Simulation summary

r²SCAN predicts that a CsGaS3(120) slab (P2_1/c) has a surface energy of 0.17 J/m².
band alignment in G0W0 (on r²SCAN's bands) predicts that an InAsSe(001) slab (Pnma) has an ionisation energy by G0W0 of 5.89 eV, an electron affinity by G0W0 of 4.55 eV, a margin for making hydrogen at pH 7 by G0W0 of -0.53 eV, a margin for making oxygen at pH 7 by G0W0 of 0.63 eV and a limiting margin for splitting neutral water by G0W0 at the most stable face of -0.53 eV.
r²SCAN predicts that the C_i defect in Sc5As4Te (Immm) has a binding energy of one added C atom of -3.20 eV, a volume that one added C atom takes up of 16.7 Å³ and a change of the cell's net moment with one C atom added of 0.00 μB.
HSE06 predicts that ordered Ga0.75Al0.25Sb (P-43m) has a computed band gap of 1.02 eV.
r²SCAN predicts that a HfSe(11-22) slab (P-6m2) has a work function of 3.18 eV.
r²SCAN predicts that Ti2Sn3 (Cmce) has a bulk modulus of 95 GPa.
r²SCAN predicts that tin dissolved at low concentration in Hf6Al2N (Fm-3m) has a heat of solution of Sn of -1.19 eV, a heat of solution of Sn at saturation of 0.04 eV and a change of volume by one atom of Sn of 3.5 Å³.
optB86b-vdW gives (SeF6)11(TeF6) (P-3) an energy of formation of -1.70 eV per atom.
r²SCAN gives the neutral Va_O defect in Nb2O3 (C2/c) a change of the net moment by a vacancy of 0.00 μB.
HSE06 gives HfSnO4 (Cmmm) a computed band gap of 4.11 eV.
r²SCAN+rVV10 gives a Th2Ge(211) slab (I4/mcm) a work function of 3.54 eV.
r²SCAN gives the (112) surface of ScSi2 (I41/amd) a surface energy of 0.94 J/m².